DFT results

An ordered monolayer of the carboxylic acid C12H24O2 (R-COOH → RCOO* + ½ H2, R = undecyl) on bare Cu(100) (5.26 molecules per nm², 2 per cell) was studied in BEEF-vdW on rev-vdW-DF2 geometries (remark: not checked against measurements), where its monolayer formation energy per molecule from the uncoated substrate and the vapor (negative values favorable) equals -1.23 eV and its work function of the bare surface equals 4.74 eV.
Within rev-vdW-DF2, an ordered monolayer of the carboxylic acid C13H23F3O2 (R-COOH → RCOO* + ½ H2, R = 12,12,12-trifluorododecyl) on (0001) face of bare ruthenium (surface density 3.97 molecules per nm², 1 in each cell) (remark: not checked against measurements) is found to have a monolayer formation energy per molecule from the uncoated substrate and the vapor (negative values favorable) of -2.29 eV, a monolayer formation energy per unit area from the uncoated surface and the gas (negative if favourable) of -9.1 eV/nm² and a work function of the bare surface of 5.34 eV.
Within rev-vdW-DF2, an ordered monolayer of the carboxylic acid C13H10O2 (R-COOH → RCOO* + ½ H2, R = biphenyl-4-yl) on pristine TiN(100) (surface density 3.2 molecules per nm², 2 in each cell) (remark: not checked against measurements) is found to have a monolayer formation energy per molecule from the uncoated substrate and the vapor (negative values favorable) of -2.79 eV, a monolayer formation energy per unit area from the uncoated surface and the gas (negative if favourable) of -8.9 eV/nm² and a work function of the bare surface of 3.19 eV.
Within rev-vdW-DF2, an ordered monolayer of the thiol C18H38S (R-SH → RS* + H*, R = octadecyl, H* on a surface anion) on pristine (-111) facet of monoclinic-phase HfO2 (surface density 4.58 molecules per nm², 2 in each cell) (remark: not checked against measurements; protons moved, so the layer isn't quite the equation's product) is found to have a monolayer formation energy per molecule from the uncoated substrate and the vapor (negative values favorable) of -2.58 eV and a monolayer formation energy per unit area from the uncoated surface and the gas (negative if favourable) of -11.8 eV/nm².
An ordered monolayer of the aminosilane C16H37NSi (O-H* + R-SiMe2(NMe2) → O-SiMe2R* + HNMe2, R = dodecyl) on hydroxylated (0001) surface of α-quartz SiO2 (geminal silanols, 9.7 OH/nm²) (surface density 3.25 molecules per nm², 2 in each cell) was studied in rev-vdW-DF2 (remark: not checked against measurements), where its monolayer formation energy per molecule from the uncoated substrate and the vapor (negative values favorable) equals -0.98 eV and its monolayer formation energy per unit area from the uncoated surface and the gas (negative if favourable) equals -3.2 eV/nm².
An ordered monolayer of the phosphonic acid C11H26NO3P (R-PO(OH)2 → RPO3H* + H*, R = 11-aminoundecyl, H* on a surface anion) on pristine Cu2O(111) (surface density 3.23 molecules per nm², 1 in each cell) was studied in rev-vdW-DF2 (remark: not checked against measurements; a non-stoichiometric surface may be more stable; includes a rearrangement of the surface), where its monolayer formation energy per molecule from the uncoated substrate and the vapor (negative values favorable) equals -3.07 eV and its monolayer formation energy per unit area from the uncoated surface and the gas (negative if favourable) equals -9.9 eV/nm².
Within r²SCAN+rVV10 on rev-vdW-DF2 geometries, an ordered monolayer of the thiol C12H26S (R-SH → RS* + ½ H2, R = dodecyl) on (110) face of bare molybdenum (surface density 3.58 molecules per nm², 1 in each cell) (remark: not checked against measurements) is found to have a monolayer formation energy per molecule from the uncoated substrate and the vapor (negative values favorable) of -3.62 eV and a work function of the bare surface of 4.76 eV.
Within rev-vdW-DF2, an ordered monolayer of the thiol C11H25NS (R-SH → RS* + H*, R = 11-aminoundecyl, H* on a surface anion) on adsorbate-free α-Al2O3(0001) (surface density 2.56 molecules per nm², 1 in each cell) (remark: not checked against measurements) is found to have a monolayer formation energy per molecule from the uncoated substrate and the vapor (negative values favorable) of -2.33 eV and a monolayer formation energy per unit area from the uncoated surface and the gas (negative if favourable) of -5.9 eV/nm².
Within optB88-vdW on rev-vdW-DF2 geometries, an ordered monolayer of the phosphonic acid C18H39O3P (R-PO(OH)2 → RPO3H* + H*, R = octadecyl, H* on a surface anion) on pristine (-111) facet of monoclinic-phase ZrO2 (surface density 4.51 molecules per nm², 2 in each cell) (remark: not checked against measurements; a proton has passed between the heads, so the equation gives their average form) is found to have a monolayer formation energy per molecule from the uncoated substrate and the vapor (negative values favorable) of -4.68 eV.
Within optB88-vdW on rev-vdW-DF2 geometries, an ordered monolayer of the silanetriol C12H28O3Si (O-H* + R-Si(OH)3 → O-Si(OH)2R* + H2O, R = dodecyl) on 4H-SiC(0001), with one OH on each top Si atom (3.49 molecules per nm², 2 per cell) (remark: not checked against measurements; on the hexagonally stacked one of this polytype's two terraces; the silanes aren't cross-linked) is found to have a monolayer formation energy per molecule from the uncoated substrate and the vapor (negative values favorable) of -1.80 eV.
An ordered monolayer of the phosphonic acid C6H7O3P (R-PO(OH)2 → RPO3H* + H*, R = phenyl, H* on a surface anion) on pristine (001) facet of monoclinic-phase WO3 (surface density 1.84 molecules per nm², 1 in each cell) was studied in rev-vdW-DF2 (remark: not checked against measurements; protons moved, so the layer isn't quite the equation's product), where its monolayer formation energy per molecule from the uncoated substrate and the vapor (negative values favorable) equals -2.21 eV and its monolayer formation energy per unit area from the uncoated surface and the gas (negative if favourable) equals -4.1 eV/nm².
An ordered monolayer of the thiol C4H10S (R-SH → RS* + ½ H2, R = butyl) on (110) face of bare tantalum (surface density 3.72 molecules per nm², 2 in each cell) was studied in optB88-vdW on rev-vdW-DF2 geometries (remark: not checked against measurements), where its monolayer formation energy per molecule from the uncoated substrate and the vapor (negative values favorable) equals -3.10 eV.